With DFT-r2SCAN, we obtain for the Mössbauer hyperfine parameters of 99Ru in tetragonal Ge<sub>2</sub>RhRuY (I-4m2) a Ru Mössbauer shift δ (w.r.t. Ru metal) of -0.47 mm/s and a Ru quadrupole interaction eQV_zz of -0.02 mm/s.

With DFT-r2SCAN, we obtain for the 99Ru Mössbauer spectrum of MgRuSn2 (Cmcm) a Ru Mössbauer shift δ (w.r.t. Ru metal) of -0.60 mm/s, a Ru quadrupole interaction eQV_zz of 0.60 mm/s, a principal component of the electric field gradient at the ruthenium site of 7.77 ×10²¹ V/m² and an EFG asymmetry (Ru) of 0.11.

With DFT-r2SCAN, we obtain for the Mössbauer hyperfine parameters of 99Ru in trigonal Cu<sub>2</sub>O<sub>9</sub>RuSr<sub>3</sub> (P-3m1) a Ru Mössbauer shift δ (w.r.t. Ru metal) of 0.26 mm/s, a Ru quadrupole interaction eQV_zz of 0.06 mm/s, a principal component of the electric field gradient at the ruthenium site of 0.77 ×10²¹ V/m² and an EFG asymmetry (Ru) of 0.00.

Calculations on the Mössbauer hyperfine parameters of 99Ru in tetragonal NbRuV (P4/nmm) with DFT-r2SCAN yield a Ru Mössbauer shift δ (w.r.t. Ru metal) of 0.13 mm/s, a Ru quadrupole interaction eQV_zz of 0.01 mm/s, a principal component of the electric field gradient at the ruthenium site of 0.101 ×10²¹ V/m² and an EFG asymmetry (Ru) of 0.00.